First-principles data

Q: What does DFT (LDA) give for MnB3 (C2/m, #12) (remark: doubtful: it includes the strain energy of another functional's geometry)?
A: The formation energy is -0.3 eV atom⁻¹.

Q: What does DFT-HSE06 give for Ir5Al6 (Immm, #71) (remark: doubtful: it includes the strain energy of another functional's geometry)?
A: The formation energy is -1.1 eV atom⁻¹.

Q: What does DFT-HSE06 give for Ti2Ge (P63/mmc, #194) (remark: doubtful: it includes the strain energy of another functional's geometry)?
A: The formation energy is -0.6 eV atom⁻¹.

Task: estimate the DFT-HSE06 result for K2Rb3AuO2Te (Pmm2).
Answer: formation energy -1.0 eV atom⁻¹

Task: estimate the AM05 result for Pd3Bi (Pmma, #51) (remark: doubtful: it includes the strain energy of another functional's geometry).
Answer: formation energy -0.2 eV atom⁻¹

Task: estimate the PET-OMat-S (machine-learned potential) result for Si2GeC2 (Cm, #8).
Answer: formation energy 0.1 eV atom⁻¹

Task: estimate the rev-vdW-DF2 result for P4SeS5 (P1, #1) (remark: doubtful: it relaxed to a cell whose proportions differ from the given one's by over 8%).
Answer: formation energy -0.2 eV atom⁻¹

Q: What does MACE-MPA-0 (machine-learned potential) give for Ta3MoW2Al2 (I4mm)?
A: The formation energy is -0.1 eV atom⁻¹.

Task: estimate the rVV10 result for a two-dimensional structure of niobium oxide dibromide (C2, #5) (1-layer-thick film).
Answer: formation energy -1.8 eV atom⁻¹

Q: What does MS1 give for AgVF6 (C2/m) (remark: doubtful: it includes the strain energy of another functional's geometry)?
A: The formation energy is -2.3 eV atom⁻¹.

Q: What does DFT (LDA) give for HfZr2AlN (Cmcm, #63)?
A: The formation energy is -1.2 eV atom⁻¹.

Task: estimate the DFT-PBEsol result for YSi2TaO8 (I-4m2, #119).
Answer: formation energy -3.1 eV atom⁻¹

Task: estimate the DFT-r2SCAN result for MgAl2Se4 (I-42m, #121).
Answer: formation energy -1.2 eV atom⁻¹

Task: estimate the MS0 result for CuIn2PSe2 (I-4m2, #119) (remark: doubtful: it includes the strain energy of another functional's geometry).
Answer: formation energy -0.4 eV atom⁻¹

Q: What does DFT-r2SCAN give for Rb2CaZn2Se2S2 (Cm, #8)?
A: The formation energy is -1.4 eV atom⁻¹.

Task: estimate the DFT (LDA) result for Cs2Rh2NiS4 (Fmmm, #69) (remark: doubtful: it includes the strain energy of another functional's geometry).
Answer: formation energy -0.9 eV atom⁻¹